Calculated properties

When an In atom (with a share of the trapped electrons; neighbours O at 2.09, 2.23, 2.38 and 2.40 Å; nearest metal Zn at 2.65 Å; 1.89 Å from the defect) at an O vacancy (charge 0; the missing O was bonded to 1 In, 1 Ga and 2 Zn; nearest metals In at 1.9 Å, Zn at 2.0 Å, Zn at 2.2 Å, Ga at 2.3 Å and Zn at 3.6 Å) in underdense amorphous InGaZnO<sub>4</sub> of density 5.53 g/cm³ is calculated with HSE06 on r²SCAN geometries (remark: such values missed their lab check, which had only other elements; a learned potential made the glass), the ¹¹⁵In nuclear quadrupole coupling constant (C_Q) is -374 MHz and the η<sub>Q</sub> is 0.49.